the decomposition CH₃OH* → CH₃O* + H* over Ni-terminated δ-Ni₂Si(100), indexed with b < a < c was studied in rev-vdW-DF2 (remark: this method missed its lab check), where its barrier height from the adsorbed reactant to the transition state equals 0.91 eV and its E_TS − E(gas-phase reactant) equals 0.08 eV.
Within optB88-vdW//rev-vdW-DF2, the decomposition of adsorbed Ru(acac)(CO) to adsorbed Ru(CO) and adsorbed acetylacetonate on the (0001) surface of ruthenium (acac: acetylacetonate) (remark: the same calculation in rev-vdW-DF2 missed its lab check; DFT didn't follow the whole path) is found to have a barrier height from the adsorbed reactant to the transition state of 1.04 eV.
CH₃CCH* dissociation to CH₂CCH* + H* at the (211) surface of rhodium was studied in rev-vdW-DF2 (remark: this method missed its lab check), where its barrier height from the adsorbed reactant to the transition state equals 0.57 eV and its E_TS − E(gas-phase reactant) equals -2.53 eV.
N₂H₄(ads) → 2 NH₂(ads) on Mo(110) with 8.9 preadsorbed Cl atoms per nm² (slab cell with a surface area of 1.12 nm²) was studied in RPBE//rev-vdW-DF2 (remark: the layer rearranges into a higher form than its reference, and a lower one may exist; the reactant is unbound in this method, so this means little), where its barrier height from the adsorbed reactant to the transition state equals 0.81 eV.
Within optB88-vdW//rev-vdW-DF2, splitting of chemisorbed CH₃CHCH into adsorbed CH₂CHCH and a hydrogen adatom on Si-terminated MoSi₂(112) with the tetragonal structure (remark: the same calculation in rev-vdW-DF2 missed its lab check) is found to have a barrier height from the adsorbed reactant to the transition state of 0.73 eV.
the HCl_ads → Cl_ads + H_ads step on Si-terminated TiSi₂(111) with the C54 structure was studied in optB88-vdW//rev-vdW-DF2 (remark: the same calculation in rev-vdW-DF2 missed its lab check), where its barrier height from the adsorbed reactant to the transition state equals 0.11 eV and its E_TS − E(gas-phase reactant) equals -0.14 eV.
breakdown of CH₃C(CH)NC already adsorbed on Ni/Si-terminated NiSi(111) into CH₃CCH* and CN* was studied in RPBE//rev-vdW-DF2 (remark: the surface itself rearranges), where its barrier height from the adsorbed reactant to the transition state equals 0.68 eV.
Within RPBE//rev-vdW-DF2, C₂H₄_ad → 2 CH₂_ad on Ir(211) is found to have a barrier height from the adsorbed reactant to the transition state of 1.05 eV and an E_TS − E(gas-phase reactant) of -0.27 eV.
Within RPBE//rev-vdW-DF2, the reaction AlH(dmap)* → AlH* + dmap* on Al/Ni-terminated NiAl(110) (dmap: 1-dimethylamino-2-propoxide) is found to have a barrier height from the adsorbed reactant to the transition state of 1.66 eV.
Within r2SCAN+rVV10//rev-vdW-DF2, the reaction CH3CH2CH2C* → CH3CH2CHC* + H* on Si-terminated ZrSi2(021) (axes c < a < b) (remark: the same calculation in rev-vdW-DF2 missed its lab check) is found to have a barrier height from the adsorbed reactant to the transition state of 0.86 eV.
Within rev-vdW-DF2, the reaction Al(acac)I2* → AlI2* + acac* on Al-terminated θ-CuAl2(001) (acac: acetylacetonate) (remark: this method missed its lab check; an adsorbate has partly split; DFT didn't follow the whole path) is found to have a barrier height from the adsorbed reactant to the transition state of 0.98 eV.
Within RPBE//rev-vdW-DF2, the reaction Si(CH3)(N(C(CH3)(NCH(CH3)2))(CH(CH3)2))* → SiN(C(CH3)(NCH(CH3)2))(CH(CH3)2)* + CH3* on Cu(111) is found to have a barrier height from the adsorbed reactant to the transition state of 1.23 eV.
Within rev-vdW-DF2, MoOCl₃(a) → MoOCl₂(a) + Cl(a) on the Si-terminated (110) face of Mo₃Si (remark: this method missed its lab check) is found to have a barrier height from the adsorbed reactant to the transition state of 0.14 eV and an E_TS − E(gas-phase reactant) of -3.10 eV.
*AlClI₂ → *AlClI + *I on the Al/Sc-terminated Al₃Sc(111) facet was studied in optB88-vdW//rev-vdW-DF2 (remark: the same calculation in rev-vdW-DF2 missed its lab check), where its barrier height from the adsorbed reactant to the transition state equals 0.10 eV and its E_TS − E(gas-phase reactant) equals -2.25 eV.